Zn2NiO4 in P4122, (211) surface, no spin by r2SCAN+U (remark: may be polar) -> γ$_{surf}$ 1.56 J m-2
tetragonal Al$_{3}$Pt$_{6}$TiSc$_{2}$(101) surface in No. 139 by DFT-r2SCAN -> γ$_{surf}$ 1.42 J m-2